DFT results

| Formula | Space group | Theory | Remark | Energy of mixing from LaAlSe2 and LaAlS2 in the Pmn21 structure [meV/atom] |
|---|---|---|---|---|
| AlLaSeS | Pm | hybrid DFT (HSE06) | doubtful: the cell and its end members may not have kept one structure | 13.11 |